First-principles data

rev-vdW-DF2 predicts that an ordered monolayer of the phosphonic acid C12H27O3P (R-PO(OH)2 → RPO3H* + ½ H2, R = dodecyl) on Co(0001) (clean surface) (areal density 4.76 nm⁻², 1-molecule supercell) (remark: not checked against measurements; uncertain by about 0.2 μB) has an adsorption-induced change in the spin magnetic moment of the ferromagnetic slab of 0.0 μB per molecule.